DFT results

Calculations on tetragonal Mn<sub>2</sub>STe [I-42d] with DFT-LDA (remark: not the ground state; doubtful: it includes the strain energy of another functional's geometry) yield a formation energy of 0.2 eV atom⁻¹.
Calculations on tetragonal Hf<sub>4</sub>TaN<sub>4</sub> (hafnium tantalum nitride) [I4/m] with HSE06 hybrid DFT yield a formation energy of -1.5 eV atom⁻¹.
Calculations on trigonal KLi<sub>2</sub>IrH<sub>6</sub> (potassium lithium iridium hydride) [P-3m1] with SG4 yield a formation energy of -0.4 eV atom⁻¹.
With DFT (PBEsol), we obtain for tetragonal B<sub>5</sub>PBi<sub>2</sub>Sb<sub>2</sub> [I-4m2] a formation energy of 0.5 eV atom⁻¹.
With DFT (PBEsol), we obtain for tetragonal NaGeO [I4/mmm] a formation energy of -1.0 eV atom⁻¹.
Calculations on trigonal HfMo<sub>2</sub>Si<sub>2</sub>C<sub>5</sub> [P3m1] with DFT-LDA (remark: doubtful: it includes the strain energy of another functional's geometry) yield a formation energy of 0.1 eV atom⁻¹.
With DFT (PBEsol), we obtain for orthorhombic Pt<sub>5</sub>PdGe<sub>3</sub> (platinum palladium germanide) [Amm2] a formation energy of -0.4 eV atom⁻¹.
Calculations on cubic Cs<sub>2</sub>InCrCl<sub>6</sub> (cesium indium chromium chloride) [Fm-3m] with r2SCAN meta-GGA (remark: not the ground state) yield a formation energy of -1.8 eV atom⁻¹.